Simulation summary

With r2SCAN+rVV10, we obtain for BaSb₂O₆ (barium antimonate) (No. 162) a total magnetic moment per atom of 0.0 μB per atom.
With PBEsol, we obtain for GdNiBi (F-43m) a total magnetic moment per atom of 0.0 μB per atom.
Calculations on La₂Pt₃Ge (No. 166) with r2SCAN yield a total magnetic moment per atom of 0.0 μB per atom.
With r2SCAN, we obtain for Pb2P3O10 (Cm) a total magnetic moment per atom of 0.0 μB per atom.
Calculations on Sc4Si2N (I4/mmm) with r2SCAN (remark: the magnetic order is undecided) yield a total magnetic moment per atom of 0.1 μB per atom.
With r2SCAN+rVV10, we obtain for Ca₂Pd₃Al (No. 166) a total magnetic moment per atom of 0.0 μB per atom.
Calculations on Pb₄SnTeS₄ (No. 160) with r2SCAN yield a total magnetic moment per atom of 0.0 μB per atom.
With HSE06, we obtain for erbium hafnate pyrochlore (remark: 4f moments left out) a total magnetic moment per atom of 0.0 μB per atom.